DFT results

Task: estimate the G0W0+BSE result for Sn2O3H2 (space group R-3).
Answer: optical transition energy (median) 7.098 eV

Task: estimate the DFT-PBEsol result for Ru$_{5}$Ir (space group Cmmm).
Answer: volume 13.5 A^3/atom